First-principles data

unsupported 6-cation-layer Hf0.5Zr0.5O2 (110) slab cleaved from the tetragonal P42/nmc phase, indexing cell 3.6 × 3.6 × 5.2 Å, alternate-plane Hf/Zr order, substitution per face: 1 × (2 Cl for one O) per 26 Å²; LDA on r²SCAN+rVV10 geometries (remark: not checked against measurements; the film left that phase as it relaxed, and what it became depends on the search); area-normalized excess energy ΔE/2A (average of both faces, relative to the crystal and free HCl and H2O at 0 K): 0.819 J m⁻²; relative energy ΔE with the bulk m-phase (P21/c) and isolated HCl and H2O at 0 K as reference states: 308.0 meV per cation; energy of the exchange reaction between the bare film and HCl, evolving H2O, per O replaced by 2 Cl (negative if exothermic): -2.242 eV; magnitude of the vacuum potential step across the slab: 0.00 eV
suspended 4-cation-layer-thick membrane cut parallel to the (011) plane of polar orthorhombic HfO2 (Pmn2_1), indexed with a = 3.4 Å, b = 5.1 Å, c = 3.8 Å, no adsorbates, positive and negative faces defined by the polarization of the unrelaxed slab; r²SCAN on r²SCAN+rVV10 geometries (remark: not checked against measurements; the film left that phase as it relaxed, and what it became depends on the search); surface excess energy per unit area relative to the parent crystal, averaged over both sides: 0.987 J m⁻²; energy with respect to the bulk monoclinic (P21/c) phase: 459.5 meV per cation; ΔE_vac (P+ surface minus P− surface): 0.00 eV
unsupported 3-cation-layer ZrO2 (011) slab cleaved from the centrosymmetric orthorhombic Pbcn phase, indexed with a = 5.0 Å, b = 5.6 Å, c = 5.2 Å, no adsorbates; PBEsol on r²SCAN+rVV10 geometries (remark: not checked against measurements; the Pbcn crystal isn't quite a minimum; the film left that phase as it relaxed, and what it became depends on the search); surface excess energy per unit area relative to the parent crystal, averaged over both sides: 1.289 J m⁻²; energy with respect to the bulk monoclinic (P21/c) phase: 1189.8 meV per cation; magnitude of the vacuum potential step across the slab: 0.00 eV